Calculated properties

Compound & Symmetry & Theory & Result \\
\hline
orthorhombic Hf3P2Se2S & Amm2 & PET-OMat-S (machine-learned potential) & highest Gamma-point phonon wavenumber of the calculated cell 368.8 cm-1 \\
triclinic ordered ZrSe1.25S0.75 & P1 & PET-MAD-S 1.6 (machine-learned potential) & highest Gamma-point phonon wavenumber of the calculated cell 336.7 cm-1; mixing energy relative to ZrS2 and ZrSe2 in the P21/c structure 14.61 meV per atom \\
Ba4Te3Se & Pm-3m & PBEsol & highest Gamma-point phonon wavenumber of the calculated cell 113.3 cm-1; mixing energy relative to BaTe and BaSe in the Fm-3m structure 24.37 meV per atom \\
Pb3CdSn2Te3Se3 & Amm2 & PET-OMat-S (machine-learned potential) & highest Gamma-point phonon wavenumber of the calculated cell 125.0 cm-1 \\
alpha-CsCl & Pm-3m & vdW-DF-cx & highest Gamma-point phonon wavenumber of the calculated cell 130.2 cm-1 \\
tetragonal ordered BeSe0.5S0.5 & P-4m2 & PBE & highest Gamma-point phonon wavenumber of the calculated cell 633.5 cm-1; mixing energy relative to BeSe and BeS in the F-43m structure 15.63 meV per atom \\
Ta6SnPb & Pm-3 & PET-OMat-S (machine-learned potential) & highest Gamma-point phonon wavenumber of the calculated cell 197.8 cm-1 \\
hexagonal CaHgAs & P-62m & PET-MAD-S 1.6 (machine-learned potential) & highest Gamma-point phonon wavenumber of the calculated cell 179.9 cm-1 \\